Simulation summary

crystal	symmetry	case	method	remark	result
Pt2Si3	P63/mmc	Au substituting for Si (4-fold site), 1 in 18	DFT (PBEsol)	-	DOS within ~0.4 eV of EF 0.273 states/eV per atom
PdAgF4	C2/c	O substituting for F (2-fold site), 1 in 16	DFT-LDA	-	DOS within ~0.4 eV of EF 0.449 states/eV per atom
Zr3SnTe8	P63mc	neutral Zr interstitial, 24-atom cell	HSE06 hybrid DFT	-	DOS within ~0.4 eV of EF 0.269 states/eV per atom
tetragonal RuAsO4	I41md	neutral As vacancy, 24 atoms/cell	HSE06 hybrid DFT	doubtful: the run may have ended in a false, metastable or unconverged electronic or spin state	DOS within ~0.4 eV of EF 0.186 states/eV per atom
monoclinic Hf2NiSi2	C2/m	neutral Ni vacancy, 30 atoms/cell	HSEsol	doubtful: the average over energy may be far from the value at the Fermi level itself, and can even change the other way	DOS within ~0.4 eV of EF 0.362 states/eV per atom
orthorhombic Ti4BN2	Cmcm	neutral B vacancy, 42 atoms/cell	r2SCAN meta-GGA	-	DOS within ~0.4 eV of EF 0.461 states/eV per atom
trigonal SnGeSi4	P-3m1	neutral Si-on-Sn antisite defect, 36 atoms/cell	r2SCAN meta-GGA	-	DOS within ~0.4 eV of EF 0.069 states/eV per atom
TaNbW2	F-43m	Zr substituting for Ta, 12.5% Zr	r2SCAN+SOC	-	DOS within ~0.4 eV of EF 0.738 states/eV per atom
alpha-MoB2	-	Na substituting for Mo, 1/18 substitution	HSE06 hybrid DFT	-	DOS within ~0.4 eV of EF 0.368 states/eV per atom
TiSe	P-6m2	-	r2SCAN meta-GGA	-	DOS within ~0.4 eV of EF 0.322 states/eV per atom
trigonal Hf3Zr3VBi2	P31m	Ta substituting for Zr, 1/9 substitution	mBEEF	doubtful: the cells may differ in a second way, such as a distortion that only some of them made, so their differences needn't come from the stated change	DOS within ~0.4 eV of EF 0.783 states/eV per atom
cubic Sr2TiRuO6	Fm-3m	neutral Ti-on-Sr antisite defect, 40 atoms/cell	r2SCAN meta-GGA	-	DOS within ~0.4 eV of EF 0.205 states/eV per atom; spin polarization near EF -91.24 %; total spin moment ms of the cell 6 μB; maximum local spin moment 1.188 μB
tetragonal PtNiGe	P4/nmm	neutral Ni vacancy, 24 atoms/cell	v2-sregTM	-	DOS within ~0.4 eV of EF 0.227 states/eV per atom
tetragonal CaAu4Al8Si	P4mm	neutral Au-on-Al antisite defect (site 1 of 4), 28 atoms/cell	r2SCAN-L	-	DOS within ~0.4 eV of EF 0.287 states/eV per atom
NiAgAl2	Fm-3m	-	WC	-	DOS within ~0.4 eV of EF 0.264 states/eV per atom
MgLa2Rh3Ge4	P-4m2	-	r2SCAN meta-GGA	-	DOS within ~0.4 eV of EF 0.589 states/eV per atom
tetragonal NbVAl2	P4/mmm	neutral Al vacancy, 32 atoms/cell	HSEsol	-	DOS within ~0.4 eV of EF 0.493 states/eV per atom
TaZn3	P63/mmc	-	r2SCAN meta-GGA	-	DOS within ~0.4 eV of EF 0.330 states/eV per atom
Cr3Si-type Mo3Al	-	Nb substituting for Al, 1/8 substitution	HSEsol	-	DOS within ~0.4 eV of EF 0.376 states/eV per atom
trigonal ZrNb2MoS8	P3m1	Cr substituting for Nb (site 1 of 2), 1/6 substitution	r2SCAN+rVV10	doubtful: the cells may be in different spin or electronic states, so their differences needn't come from the stated change	DOS within ~0.4 eV of EF 0.284 states/eV per atom; total spin moment ms of the cell 4.556 μB; maximum local spin moment 2.517 μB
tetragonal Ni2CuAl	I4/mmm	Ge substituting for Al, 1/8 substitution	HSE06 hybrid DFT	-	DOS within ~0.4 eV of EF 0.241 states/eV per atom
HfTa2TiSe8	-	sheet	DFT (PBEsol)	-	DOS within ~0.4 eV of EF 0.395 states/eV per atom
rhombohedral V2NbTa2C5	R-3m	-	HSE06 hybrid DFT	-	DOS within ~0.4 eV of EF 0.324 states/eV per atom
BaAuSbSe3	P21/m	Mg substituting for Sb, 1 in 4	r2SCAN meta-GGA	-	DOS within ~0.4 eV of EF 0.053 states/eV per atom